DFT results

Formula; System; Theory; Remark; Result
zinc and tin co-doped GaN, rocksalt phase, at 12.5% and 12.5% of the cation sites, respectively; fully relaxed, single Ga36Zn6Sn6N48 SQS; DFT-PBEsol; not checked against measurements; lattice parameter a 4.291 Å
perovskite BaZrO3 with 2 Na for Ba and 1 O vacancy in 8 formula units; lowest arrangement found, stress-free, space group Pmm2, pseudocubic axes a ≤ b ≤ c; DFT (LDA); "not checked against measurements; its symmetry isn't settled"; "lattice parameter a 4.119 Å; unit-cell dimension b 4.120 Å; c lattice parameter 4.157 Å; volume per formula unit 70.55 Å^3; average cation–anion–cation bond angle between linked octahedra 170.9 deg"